Computed values

Formula & System & Functional & Remark & Result \\
\hline
Si(001)-(2×1) with all other surface sites capped by Cl & reaction PH2C(CH3)3(g) → PHC(CH3)3* + H* (dissociative adsorption) at the two atoms of one dimer (bare Si and bare Si), in-plane supercell area 2.36 nm² & HSE06-D3(BJ)//r2SCAN+rVV10 & r2SCAN+rVV10 missed its lab check on barriers & activation barrier (from the adsorbed state) 1.03 eV; transition-state energy (relative to the separated reactants) -1.24 eV; reverse barrier 1.22 eV \\
NH$_{2}$-terminated α-cristobalite SiO$_{2}$(101) (4.9 NH$_{2}$/nm²) & reaction NH2* + aniline → NHPh* + NH3, in-plane cell area 1.63 nm² & r2SCAN+rVV10 & this method missed its lab check on barriers; the slab has a lower form; the surface is metastable, as it has a lower form & activation barrier (from the adsorbed state) 1.55 eV; transition-state energy (relative to the separated reactants) 0.82 eV \\